{"compound": "tetragonal Hf-V-Ga compound HfV2Ga4", "space_group": "I4/mmm, tetragonal", "method": "PET-OMAD-S (machine-learned potential)", "minimum optical phonon frequency ω_min at the Γ point (imaginary modes negative) [cm^-1]": 97.46}
{"compound": "trigonal GaB2N3", "space_group": "P3m1, trigonal", "method": "MACE-MPA-0 (machine-learned potential)", "minimum optical phonon frequency ω_min at the Γ point (imaginary modes negative) [cm^-1]": 173.7}
{"compound": "MgTlBi", "space_group": "F-43m", "method": "WC", "minimum optical phonon frequency ω_min at the Γ point (imaginary modes negative) [cm^-1]": 57.49}
{"compound": "trigonal K3HCl2", "space_group": "P-3m1, trigonal", "method": "GAM", "minimum optical phonon frequency ω_min at the Γ point (imaginary modes negative) [cm^-1]": 58.52, "mean electronic dielectric constant ε∞": 2.355, "orientationally averaged refractive index in the long-wavelength limit": 1.535, "optical birefringence (extraordinary minus ordinary)": -0.005}